DFT results

| Compound | Space group | Theory | Result |
|---|---|---|---|
| PbCl2-type BaBrCl | Pnma | r²SCAN+rVV10 | electron effective mass me* along the c direction 0.61 m_0; electron effective mass along a 0.75 m_0; electron effective mass along b 1.5 m_0 |
| erbium lutetium silver oxide (ErLuAg2O4) | P-3m1, No. 164 | r²SCAN | in-plane (ab) electron effective mass 0.85 m_0; electron effective mass me* along the c direction 0.34 m_0 |
| TlPuSbO6 | Cm, No. 8 | r²SCAN | electron mass 8° off the c-axis 5.4 m_0; electron effective mass along b 23 m_0; me* at 8° from the (100) plane normal 26 m_0 |
| CsNbOBr4 | C2, No. 5 | r²SCAN+rVV10 | electron effective mass me* along the c direction 1.8 m_0; electron effective mass along b 5.2 m_0; electron effective mass m* parallel to the reciprocal axis a* 13 m_0 |
| cesium plutonium vanadium iodide (CsPuVI6) | P312, No. 149 | r²SCAN+U+rVV10 | in-plane (ab) electron effective mass 49 m_0 |
| lithium barium scandium selenide (LiBaScSe3) | Cmcm, No. 63 | r²SCAN | electron effective mass along a 0.34 m_0; electron effective mass along b 0.82 m_0; electron effective mass me* along the c direction 1.0 m_0 |
| manganese uranium neptunium oxide (Mn2UNpO8) | Cmmm, No. 65 | r²SCAN+U | electron effective mass me* along the c direction 1.7 m_0; electron effective mass along a 4.8 m_0; electron effective mass along b 4.9 m_0 |
| CsKCoBr4 | P21/m | r²SCAN+U+rVV10 | electron mass 8° off the c-axis 42 m_0 |
| sodium mercury manganese bromide (Na2HgMnBr6) | R3, No. 146 | r²SCAN+U+rVV10 | in-plane (ab) electron effective mass 0.56 m_0; electron effective mass me* along the c direction 0.44 m_0 |
| PaOSBr | R3m | r²SCAN+rVV10 | in-plane (ab) electron effective mass 6.3 m_0; electron effective mass me* along the c direction 26 m_0 |
| lithium zinc hafnium oxide (Li2ZnHfO4) | I-4m2, No. 119 | r²SCAN | in-plane (ab) electron effective mass 0.42 m_0; electron effective mass me* along the c direction 47 m_0 |
| BaTeF6 | P21/c, No. 14 | r²SCAN | electron mass 8° off the c-axis 1.5 m_0; me* at 8° from the (100) plane normal 4.8 m_0; electron effective mass along b 9.9 m_0 |
| barium plutonium titanium oxide (BaPuTiO6) | P-31c, No. 163 | r²SCAN | in-plane (ab) electron effective mass 11 m_0 |
| BiMnTeO6 | P21/c, No. 14 | r²SCAN+U | electron effective mass at 23° from the a axis 1.5 m_0; effective electron mass at 4° to the [101] direction 4.3 m_0; electron effective mass along b 34 m_0 |
| Ge3(PO4)F3 | R3, No. 146 | r²SCAN | in-plane (ab) electron effective mass 0.95 m_0; electron effective mass me* along the c direction 1.8 m_0 |
| yttrium aluminum chloride (YAl3Cl12) | P3112, No. 151 | r²SCAN+rVV10 | electron effective mass me* along the c direction 44 m_0 |